Simulation summary

| Formula | Symmetry | Case | Method | Result |
|---|---|---|---|---|
| Li3GaF6 | Ia-3 | - | r²SCAN+rVV10 | theoretical density 3.44 g/cm³; energy above the convex hull of competing phases 14 meV per atom; crystal binding energy relative to isolated atoms 4.43 eV/atom |
| LaRuGe | I4/mmm | - | r²SCAN | theoretical density 7.72 g/cm³; energy above the convex hull of competing phases -33 meV per atom; crystal binding energy relative to isolated atoms 5.46 eV/atom; density of states at the Fermi energy 0.30 per eV per atom |
| Zr6CuAu2 | I4/mmm | - | r²SCAN | theoretical density 9.03 g/cm³; energy above the convex hull of competing phases 14 meV per atom; crystal binding energy relative to isolated atoms 5.33 eV/atom; density of states at the Fermi energy 0.54 per eV per atom |
| orthorhombic CsTaWO6 | Imma, #74 | - | r²SCAN | theoretical density 7.03 g/cm³; crystal binding energy relative to isolated atoms 6.46 eV/atom |
| tetragonal IrV2O6 | P42/mnm, #136 | - | r²SCAN | theoretical density 7.18 g/cm³; energy above the convex hull of competing phases 31 meV per atom; crystal binding energy relative to isolated atoms 5.78 eV/atom; density of states at the Fermi energy 0.11 per eV per atom |
| rhombohedral Cd2InTaO6 | R3, #146 | without spin polarization | r²SCAN | theoretical density 8.15 g/cm³; crystal binding energy relative to isolated atoms 5.03 eV/atom |
| cubic Sr3Nb4O12 | Im-3, #204 | - | r²SCAN | theoretical density 5.37 g/cm³; energy above the convex hull of competing phases 2 meV per atom; crystal binding energy relative to isolated atoms 6.56 eV/atom; density of states at the Fermi energy 0.20 per eV per atom |
| monoclinic ordered Sr0.5Ca0.5NiBN | P21/m, #11 | - | r²SCAN+rVV10 | theoretical density 4.98 g/cm³; energy above the convex hull of competing phases 19 meV per atom; crystal binding energy relative to isolated atoms 5.45 eV/atom; density of states at the Fermi energy 0.12 per eV per atom |
| monoclinic La9GaSe11 | C2, #5 | - | r²SCAN+rVV10 | theoretical density 6.48 g/cm³; energy above the convex hull of competing phases 26 meV per atom; crystal binding energy relative to isolated atoms 5.57 eV/atom |
| trigonal HgMnTeO6 | P-31c, #163 | - | r²SCAN | theoretical density 7.19 g/cm³; energy above the convex hull of competing phases -37 meV per atom; crystal binding energy relative to isolated atoms 3.81 eV/atom |
| orthorhombic Pb3CdRu4O14 | Pmna, #53 | - | r²SCAN | theoretical density 8.32 g/cm³; energy above the convex hull of competing phases 8 meV per atom; crystal binding energy relative to isolated atoms 4.60 eV/atom; density of states at the Fermi energy 0.31 per eV per atom |
| hexagonal CaGe2 | P63mc, #186 | - | r²SCAN | theoretical density 4.37 g/cm³; energy above the convex hull of competing phases -43 meV per atom; crystal binding energy relative to isolated atoms 3.84 eV/atom; density of states at the Fermi energy 0.09 per eV per atom |
| orthorhombic CrTa5Te4 | Cmmm, #65 | - | r²SCAN+rVV10 | theoretical density 11.21 g/cm³; energy above the convex hull of competing phases 171 meV per atom; crystal binding energy relative to isolated atoms 5.71 eV/atom; density of states at the Fermi energy 0.42 per eV per atom |
| Y7Cu16Sc8BTe32 | Cm | - | HSEsol | theoretical density 5.99 g/cm³; energy above the convex hull of competing phases 63 meV per atom |
| hexagonal Ni6ZnGa5 | P6/mmm, #191 | - | r²SCAN | theoretical density 7.64 g/cm³; energy above the convex hull of competing phases 41 meV per atom; crystal binding energy relative to isolated atoms 3.98 eV/atom; density of states at the Fermi energy 0.46 per eV per atom |
| tetragonal Na4W11Si18 | P4/nmm, #129 | - | r²SCAN+rVV10 | theoretical density 8.17 g/cm³; energy above the convex hull of competing phases 67 meV per atom; crystal binding energy relative to isolated atoms 5.77 eV/atom; density of states at the Fermi energy 0.22 per eV per atom |
| AcVO4 | Cmcm | no spin | r²SCAN | theoretical density 5.83 g/cm³; crystal binding energy relative to isolated atoms 6.52 eV/atom |
| orthorhombic K3PtO4 | Pnnm, #58 | - | r²SCAN | theoretical density 3.98 g/cm³; energy above the convex hull of competing phases 68 meV per atom; crystal binding energy relative to isolated atoms 3.62 eV/atom |
| hexagonal MnN | P63/mmc, #194 | - | r²SCAN | theoretical density 6.19 g/cm³; energy above the convex hull of competing phases 54 meV per atom; crystal binding energy relative to isolated atoms 4.54 eV/atom; density of states at the Fermi energy 0.26 per eV per atom |
| tetragonal FePt2 | I4/mmm, #139 | - | r²SCAN | theoretical density 17.18 g/cm³; energy above the convex hull of competing phases 5 meV per atom; crystal binding energy relative to isolated atoms 5.65 eV/atom; density of states at the Fermi energy 0.57 per eV per atom |
| trigonal CaPbAl4Si4O16 | P-3, #147 | - | r²SCAN+rVV10 | theoretical density 3.50 g/cm³; energy above the convex hull of competing phases 24 meV per atom; crystal binding energy relative to isolated atoms 6.37 eV/atom |
| triclinic Ag3Al5S9 | P1, #1 | - | r²SCAN+rVV10 | theoretical density 3.45 g/cm³; energy above the convex hull of competing phases 58 meV per atom; crystal binding energy relative to isolated atoms 4.24 eV/atom |
| monoclinic Ag2HgSnSeS3 | Cm, #8 | - | r²SCAN+rVV10 | theoretical density 5.90 g/cm³; energy above the convex hull of competing phases 31 meV per atom; crystal binding energy relative to isolated atoms 3.09 eV/atom |
| triclinic SrMnSiO5 | P-1, #2 | - | r²SCAN | theoretical density 4.59 g/cm³; crystal binding energy relative to isolated atoms 5.73 eV/atom |